CrMo2O6 (P21/c); DFT (PBE); largest atomic moment 2.22 μB; magnetisation 0.30 T; size of the spin polarisation at Fermi level 13 %; lead of parallel spins over the best other order 8.9 meV per magnetic atom
LaCo5H4 (Cmmm); DFT (r2SCAN); largest atomic moment 2.03 μB; magnetisation 0.93 T; size of the spin polarisation at Fermi level 41 %; lead of parallel spins over the best other order 87 meV per magnetic atom
CsAlVF6 (F-43m); DFT (r2SCAN); largest atomic moment 2.37 μB; magnetisation 0.27 T; lead of parallel spins over the best other order 0.0 meV per magnetic atom
Sr2MnAlAsO3 (P4/nmm); DFT (r2SCAN); largest atomic moment 3.46 μB; magnetisation 0.36 T
EuIn2 (P-3m1); DFT (PBE); largest atomic moment 6.88 μB; magnetisation 0.98 T; size of the spin polarisation at Fermi level 31 %; lead of parallel spins over the best other order 3 meV per magnetic atom
FeGa2 (I-42d); DFT (r2SCAN); largest atomic moment 2.17 μB; magnetisation 0.00 T; lead of parallel spins over the best other order -218 meV per magnetic atom
Ba2NiUO6 (Fm-3m); hybrid DFT (HSE06); largest atomic moment 1.72 μB; magnetisation 0.00 T; lead of parallel spins over the best other order 1 meV per magnetic atom
MgNiCo3O8 (R3m); r2SCAN+U (remark: the magnetic order is undecided); largest atomic moment 1.03 μB; magnetisation 0.00 T; lead of parallel spins over the best other order 0.0 meV per magnetic atom